Calculated properties

Compound, Space group, System, Method, Energy of substitution [eV]
Ta2RuPt, I4/mmm, "Fe substituting for Ru, 1 in 8", PET-OMat-S (machine-learned potential), 0.70